First-principles data

According to DFT-HSE06, a neutral Ga antisite on the C site (Ga_C) in rhombohedral Nb4GaC2 (R-3m) (cell size N_atoms = 28) has a density of states within about 0.4 eV of the Fermi level of 0.366 states/eV per atom.
At the DFT-PBEsol level, Pt at the B position (Pt_B) in cubic boron nitride (F-43m) (1 in every 27 substituted) (remark: doubtful: the moment doesn't fit the electron count, so bands are partly filled on this k-mesh) shows a net spin moment of the cell of 1.254 μB and a largest spin moment on one atom of 0.346 μB.
At the HISS+SOC level, the (11-20) surface of CsO3Br (R3m) (16.1 Å film) shows an ionization potential of 7.96 eV.
At the r2SCAN+rVV10 level, Ag at the Cu position (Ag_Cu) (site 2 of 3) in gamma-cupric molybdate (1 in every 6 substituted) (remark: doubtful: it includes the strain energy of another functional's geometry) shows a substitution energy of 1.97 eV.